Ce:ZrO2, tetragonal P42/nmc, 12.5% cation-site substitution, dopants ordered into adjacent cation planes in turn perpendicular to the polar-phase b axis (fully relaxed Zr28Ce4O64 supercell) was studied in DFT (r2SCAN) (remark: not checked against measurements), where its tr(ε_∞)/3 equals 5.32. Ce-doped tetragonal Hf0.5Zr0.5O2 (P42/nmc) with 3.12% of the cation sites substituted (cell and ions relaxed to zero stress, single Zr16Hf15CeO64 SQS cell) was studied in DFT (LDA) (remark: not checked against measurements), where its tr(ε_∞)/3 equals 5.50. t-Hf0.5Zr0.5O2:Mg (P42/nmc) with 3.12% Mg on the cation sublattice and 1.56% charge-compensating V_O on the O sublattice (lattice-matched to the polar phase's (001) plane under -3% biaxial strain, own minimum-energy orientation, cation disorder from a single Zr16Hf15MgO63 SQS) was studied in DFT (LDA) (remark: not checked against measurements), where its tr(ε_∞)/3 equals 5.34. tetragonal (P42/nmc) HfO2 with Si on 6.25% of the cation sites and uncompensated vacancies on 1.56% of the O sites (stress-free, one quasi-random Hf30Si2O63 cell) was studied in hybrid DFT (HSE06) (remark: not checked against measurements; the tetragonal cell is distorted, and is tetragonal only on average), where its tr(ε_∞)/3 equals 4.49. t-ZrO2:Mg (P42/nmc) with 3.12% Mg on the cation sublattice and 1.56% charge-compensating V_O on the O sublattice (cell and ions relaxed to zero stress, single Zr31MgO63 SQS cell) was studied in DFT (r2SCAN) (remark: not checked against measurements), where its tr(ε_∞)/3 equals 5.00. polar orthorhombic (Pca21) Hf0.5Zr0.5O2 with Ca on 9.38% of the cation sites and compensating vacancies on 4.69% of the O sites (stress-free, one quasi-random Zr15Hf14Ca3O61 cell) was studied in DFT-PBEsol (remark: not checked against measurements; a more distorted form of the stress-free polar phase is lower), where its tr(ε_∞)/3 equals 5.09. Si:ZrO2, tetragonal P42/nmc, 12.5% cation-site substitution, dopants ordered into adjacent cation planes in turn perpendicular to the polar-phase b axis (fully relaxed Zr28Si4O64 supercell) was studied in DFT-PBEsol (remark: not checked against measurements), where its tr(ε_∞)/3 equals 5.38. Within DFT (LDA), the polar Pca2₁ phase of HfO2 with 3.12 cat.% Ca and compensating vacancies on 1.56% of O sites (cell and ions relaxed to zero stress, single Hf31CaO63 SQS cell) (remark: not checked against measurements) is found to have a tr(ε_∞)/3 of 5.09. t-Hf0.5Zr0.5O2:Y (P42/nmc) with 12.5% Y on the cation sublattice and 3.12% charge-compensating V_O on the O sublattice (lattice-matched to the polar phase's (111) plane under 0% biaxial strain, own minimum-energy orientation, cation disorder from a single Hf14Zr14Y4O62 SQS) was studied in DFT (r2SCAN) (remark: not checked against measurements; the tetragonal cell is distorted, and is tetragonal only on average), where its tr(ε_∞)/3 equals 4.76. Within DFT-PBEsol, monoclinic (P21/c) ZrO2 with Ga on 12.5% of the cation sites and Ta on 12.5% of the cation sites (stress-free, one quasi-random Zr24Ga4Ta4O64 cell) (remark: not checked against measurements) is found to have a tr(ε_∞)/3 of 5.35. Pca21-phase HfO2 doped with 6.25% Gd and 6.25% Sc (cation-site basis) and containing 3.12% compensating O vacancies (O-site basis) (cell and ions relaxed to zero stress, single Hf28Gd2Sc2O62 SQS cell) was studied in DFT (LDA) (remark: not checked against measurements), where its tr(ε_∞)/3 equals 5.06. Within DFT (LDA), Te-doped polar orthorhombic Hf0.5Zr0.5O2 (Pca2₁) with Te on 12.5% of cation sites (cell and ions relaxed to zero stress, single Hf14Zr14Te4O64 SQS cell) (remark: not checked against measurements) is found to have a tr(ε_∞)/3 of 5.67. Within DFT-PBEsol, t-ZrO2:Er (P42/nmc) with 6.25% Er on the cation sublattice and 1.56% charge-compensating V_O on the O sublattice (lattice-matched to the polar phase's (001) plane under +2% biaxial strain, own minimum-energy orientation, cation disorder from a single Zr30Er2O63 SQS) (remark: not checked against measurements; the tetragonal cell is distorted, and is tetragonal only on average) is found to have a tr(ε_∞)/3 of 5.26. P21/c ZrO2 with 6.25% of the cations replaced by Ba and 6.25% by Mo (cell and ions relaxed to zero stress, single Zr28Ba2Mo2O64 SQS cell) was studied in DFT-PBEsol (remark: not checked against measurements), where its tr(ε_∞)/3 equals 5.43. Within hybrid DFT (HSE06), t-HfO2 (space group P42/nmc) with 50% Zr placed in adjacent cation planes in turn, the planes perpendicular to c of the polar phase (fully relaxed Hf16Zr16O64 supercell) (remark: not checked against measurements) is found to have a tr(ε_∞)/3 of 4.60. Within DFT (LDA), polar orthorhombic (Pca21) ZrO2 with Al on 6.25% of the cation sites, Si on 3.12% of the cation sites and compensating vacancies on 1.56% of the O sites (stress-free, one quasi-random Zr29Al2SiO63 cell) (remark: not checked against measurements; the polar phase is strongly distorted) is found to have a tr(ε_∞)/3 of 5.32. t-ZrO2:Sr (P42/nmc) with 6.25% Sr on the cation sublattice and 3.12% charge-compensating V_O on the O sublattice (cell and ions relaxed to zero stress, single Zr30Sr2O62 SQS cell) was studied in DFT-PBEsol (remark: not checked against measurements), where its tr(ε_∞)/3 equals 5.44. t-ZrO2:Lu (P42/nmc) with 6.25% Lu on the cation sublattice and 1.56% charge-compensating V_O on the O sublattice (lattice-matched to the polar phase's (111) plane under -2% biaxial strain, own minimum-energy orientation, cation disorder from a single Zr30Lu2O63 SQS) was studied in DFT (r2SCAN) (remark: not checked against measurements; the tetragonal cell is distorted, and is tetragonal only on average), where its tr(ε_∞)/3 equals 4.98. tetragonal ZrO2 (P42/nmc) doped with nitrogen on 3.12% of the anion sites, charge-balanced by oxygen vacancies on 1.56% of the O sites (coherent with the polar phase's (111) plane at +2% biaxial strain, in its own energetically preferred orientation, Zr32O61N2 simulation cell) was studied in r2SCAN+rVV10 (remark: not checked against measurements; the tetragonal cell is distorted, and is tetragonal only on average), where its tr(ε_∞)/3 equals 5.14. Within r2SCAN+rVV10, monoclinic P21/c ZrO2 doped with 6.25% Si on the cation sites (cell and ions relaxed to zero stress, single Zr30Si2O64 SQS cell) (remark: not checked against measurements) is found to have a tr(ε_∞)/3 of 4.75. t-HfO2:Ca (P42/nmc) with 3.12% Ca on the cation sublattice and 1.56% charge-compensating V_O on the O sublattice (lattice-matched to the polar phase's (111) plane under 0% biaxial strain, own minimum-energy orientation, cation disorder from a single Hf31CaO63 SQS) was studied in DFT (LDA) (remark: not checked against measurements; the tetragonal cell is distorted, and is tetragonal only on average), where its tr(ε_∞)/3 equals 5.11. Within DFT (r2SCAN), Si-doped tetragonal Hf0.5Zr0.5O2 (P42/nmc) with 3.12% of the cation sites substituted (cell and ions relaxed to zero stress, single Zr16Hf15SiO64 SQS cell) (remark: not checked against measurements; the tetragonal cell is distorted, and is tetragonal only on average) is found to have a tr(ε_∞)/3 of 4.82. Within DFT-PBEsol, ZrO2 in the tetragonal P42/nmc structure with Sc replacing 3.12% of the cations and Cl replacing 1.56% of the anions (cell and ions relaxed to zero stress, single Zr31ScO63Cl SQS cell) (remark: not checked against measurements) is found to have a tr(ε_∞)/3 of 5.54. Within DFT-PBEsol, Ga-doped m-Hf0.75Zr0.25O2 (P21/c), 6.25 cat% Ga, with 1.56% compensating O vacancies (cell and ions relaxed to zero stress, single Hf23Zr7Ga2O63 SQS cell) (remark: not checked against measurements) is found to have a tr(ε_∞)/3 of 4.97. tetragonal (P42/nmc) ZrO2 with Sn on 6.25% of the cation sites and uncompensated vacancies on 1.56% of the O sites (stress-free, one quasi-random Zr30Sn2O63 cell) was studied in r2SCAN+rVV10 (remark: not checked against measurements), where its tr(ε_∞)/3 equals 5.15. tetragonal (P42/nmc) ZrO2 with Gd on 6.25% of the cation sites and compensating vacancies on 1.56% of the O sites (clamped to the polar phase's (111) plane at +1% biaxial strain, in its own lowest orientation, one quasi-random Zr30Gd2O63 cell) was studied in DFT (r2SCAN) (remark: not checked against measurements; the tetragonal cell is distorted, and is tetragonal only on average), where its tr(ε_∞)/3 equals 4.97. the tetragonal P42/nmc phase of ZrO2 with Gd (6.25% of cation sites) and Si (3.12% of cation sites), charge-balanced by vacancies on 1.56% of the O sublattice (cell and ions relaxed to zero stress, single Zr29Gd2SiO63 SQS cell) was studied in r2SCAN+rVV10 (remark: not checked against measurements), where its tr(ε_∞)/3 equals 4.99. Nd-doped m-ZrO2 (P21/c), 12.5 cat% Nd, with 3.12% compensating O vacancies (cell and ions relaxed to zero stress, single Zr28Nd4O62 SQS cell) was studied in DFT (r2SCAN) (remark: not checked against measurements), where its tr(ε_∞)/3 equals 4.73. t-Hf0.5Zr0.5O2:Sr (P42/nmc) with 3.12% Sr on the cation sublattice and 1.56% charge-compensating V_O on the O sublattice (lattice-matched to the polar phase's (001) plane under -3% biaxial strain, own minimum-energy orientation, cation disorder from a single Zr16Hf15SrO63 SQS) was studied in DFT (LDA) (remark: not checked against measurements), where its tr(ε_∞)/3 equals 5.35. Within DFT (LDA), Sc-doped m-Hf0.25Zr0.75O2 (P21/c), 6.25 cat% Sc, with 1.56% compensating O vacancies (cell and ions relaxed to zero stress, single Zr23Hf7Sc2O63 SQS cell) (remark: not checked against measurements) is found to have a tr(ε_∞)/3 of 5.17. tetragonal (P42/nmc) Hf0.5Zr0.5O2 with Sc on 6.25% of the cation sites and F on 3.12% of the anion sites (stress-free, one quasi-random Hf15Zr15Sc2O62F2 cell) was studied in r2SCAN+rVV10 (remark: not checked against measurements; the cell is held, and may deform if free), where its tr(ε_∞)/3 equals 4.84. Within DFT-PBEsol, the polar Pca2₁ phase of ZrO2 with 18.8 cat.% Lu and compensating vacancies on 4.69% of O sites (cell and ions relaxed to zero stress, single Zr26Lu6O61 SQS cell) (remark: not checked against measurements; the polar phase is strongly distorted) is found to have a tr(ε_∞)/3 of 5.25.